- clean TiN(100), reaction MoO2Cl2 → MoO2Cl* + Cl* at a full inhibitor layer of butylphosphonic acid (bound by BuPO3H2 → PC4H10O3* + ½ H2; 5.6 per nm²), less one molecule per cell,, 1.78 nm² cell: rev-vdW-DF2//r2SCAN+rVV10 (remark: not checked against measurements; the adsorbed precursor is ionized, so this holds only at about one per cell) activation barrier (from the adsorbed state) 1.18 eV
- low-cristobalite SiO2(101) with 4.9 single silanol groups per square nanometre, reaction O-AlMe(OiPr)* + H2O + H2O → O-Al(OH)(OiPr)* + CH4 + H2O (co-reactant's ligand exchange; following O-H* + AlMe2(OiPr) → O-AlMe(OiPr)* + CH4; the grafted Al is bonded to one O and one OH of the surface), 1.63 nm² cell: ωB97M-V//r2SCAN+rVV10 with a CCSD(T) cluster correction (remark: r2SCAN+rVV10 missed its lab check on barriers) activation barrier (from the adsorbed state) 1.36 eV, transition-state energy (relative to the separated reactants) -0.13 eV, reverse barrier (from the adsorbed products) 1.96 eV
- H-terminated Si(001)-(2×1), reaction H* + H* → H2(g) (recombinative desorption) at facing atoms of two dimer rows (Si-H and Si-H), 2.36 nm² cell: rev-vdW-DF2//r2SCAN+rVV10 (remark: r2SCAN+rVV10 missed its lab check on barriers) activation barrier 2.35 eV, reverse barrier (from the adsorbed products) 0.11 eV
- otherwise clean Si(001)-(2×1) with rebonded SB step edges, reaction H* + H* → H2(g) (recombinative desorption) at two neighbouring rebonded atoms at a step's foot (Ge-H and Ge-H), 4.73 nm² cell: RPBE//r2SCAN+rVV10 (remark: r2SCAN+rVV10 missed its lab check on barriers; a structure isn't fully relaxed; the steps were kept buckled, though a level form with spins is lower in some methods) activation barrier 1.36 eV, reverse barrier (from the adsorbed products) 0.41 eV